Simulation summary

We ran derived from HSE06, and from the study of doping limits (r2SCAN+rVV10, against HSE06's band edges) on Al5CuS4Te4 (P1) and found that its energy difference between the n-type and p-type doping limits is 0.92 eV. When Al4Ca4PrTb3Te16 (P-1) is calculated with derived from HSE06, and from the study of doping limits (r2SCAN+rVV10, against HSE06's band edges), the energy difference between the n-type and p-type doping limits is 0.52 eV.